Task: estimate the HSE06 result for Zr on Al's site in wurtzite AlN (P63mc) (charge 0, spin 1/2, about Cs symmetry, nucleus: Al with 4 N at 1.87 to 1.91 Å, 3.3 Å from the atom with the most spin) (remark: the isotropic part lacks core polarization).
Answer: ²⁷Al principal hyperfine constant A$_{ii}$ (smallest in magnitude) 16.7 MHz, intermediate-magnitude principal value of the ²⁷Al hyperfine tensor 17.3 MHz and largest-magnitude principal value of the ²⁷Al hyperfine tensor 21.6 MHz